First-principles data

Within r2SCAN + SOC, RaMg(CO3)2 (R-3m, No. 166) is found to have a hole-band spin splitting of 0.00 meV, a linear-in-k valence-band spin-splitting parameter of 0.00 eV Å, a conduction-band spin splitting of 0.00 meV and a coefficient α of the linear-in-k spin splitting in the conduction band of 0.00 eV Å.

Within DFT (r2SCAN), FeRhPdPt (I-4m2, No. 119) is found to have a volume-normalised absorption cross-section of a small spherical particle in water over 400–700 nm of 10 μm²/μm³ and a volume-normalised absorption cross-section of a small spherical particle in water over 700–1350 nm of 3.1 μm²/μm³.

K2PuNb3O12 (R-3m, No. 166) was studied in r2SCAN+U, where its EFG Vzz (K) equals 0.72 ×10²¹ V/m², its quadrupole asymmetry parameter for potassium equals 0.00, its modulus of the potassium nuclear quadrupole coupling e²Qq/h equals 1.05 MHz, its highest zero-field quadrupole resonance frequency of the K nuclei equals 0.525 MHz, its EFG Vzz (Nb) equals 12.8 ×10²¹ V/m² and its quadrupole asymmetry parameter for niobium equals 0.05.

Within r2SCAN+rVV10 shifted to the HSE06 gap, C11H14OS (P-1, No. 2) is found to have an optical absorption edge at 1 μm⁻¹ (direct transitions only) of 4.24 eV, a calculated excess of the optical onset over the energy gap of 0.10 eV, an optical absorption edge at 10 μm⁻¹ (direct transitions only) of 4.52 eV, an α_dir(589 nm) of 0.00 per μm and a limiting efficiency of a 0.5-micrometre-thick solar cell based on the direct absorption spectrum of 0.0 %.

Tl2FeCl4 (P2_1, No. 4) was studied in r2SCAN+U+rVV10, where its unsigned on-site spin magnetic moment (Fe, w/ SOC) equals 3.46 μ_B.

Within r2SCAN+rVV10, Cs3CaCd2Br9 (P-3m1, No. 164) is found to have a Cs 5p electron count per atom (filled states) of 6.0, a barycentre of the filled part of the Cs 5p band referenced to the valence band edge Ev of -6.49 eV, a Cd 4d electron count per atom (filled states) of 10, a barycentre of the filled part of the Cd 4d band referenced to the valence band edge Ev of -7.15 eV, a Br 4p electron count per atom (filled states) of 5.7 and a barycentre of the filled part of the Br 4p band referenced to the valence band edge Ev of -1.11 eV.

Fe3PdPt12 (P4/mmm, No. 123) was studied in DFT (r2SCAN), where its mean net atomic charge of Fe from Bader analysis equals 1.05 e, its mean net atomic charge of Pd from Bader analysis equals 0.15 e and its mean net atomic charge of Pt from Bader analysis equals -0.28 e.

Within DFT (r2SCAN), Zr2PdZn2 (C2/m, No. 12) is found to have a 450 nm reflectance of 50 %, a 550 nm reflectance of 55 %, a 633 nm reflectance of 58 % and a 650 nm reflectance of 59 %.

Within r2SCAN+rVV10, CsZr6CI14 (Cmce, No. 64) is found to have an average QTAIM atomic volume of Cs of 38.9 Å^3, an average QTAIM atomic volume of Zr of 15.1 Å^3, an average QTAIM atomic volume of C of 16.7 Å^3 and an average QTAIM atomic volume of I of 42.3 Å^3.

Mg2GaSi (P2_1/m, No. 11) was studied in DFT (r2SCAN), where its average QTAIM atomic volume of Mg equals 6.8 Å^3, its average QTAIM atomic volume of Ga equals 30.0 Å^3 and its average QTAIM atomic volume of Si equals 33.1 Å^3.

ordered Hf0.5Ti2.5C2 (C2/m, No. 12) was studied in DFT (r2SCAN), where its Re εr at 633 nm wavelength equals 3.3 and its imaginary part of the dielectric function at 633 nm equals 14.

Rb2SbB3O8 (P2_1/c, No. 14) was studied in DFT (r2SCAN), where its energy above hull (E_hull) equals 0.0 meV per atom, its E_coh per atom equals 5.54 eV per atom, its theoretical density equals 4.01 g/cc and its formation enthalpy with spin-orbit coupling equals -2.299 eV per atom.